DFT results

DFT (LDA) gives Ti4C3 (space group R-3m) (+3% biaxial strain in the (10-10) plane) a calculated energy band gap of 0.00 eV.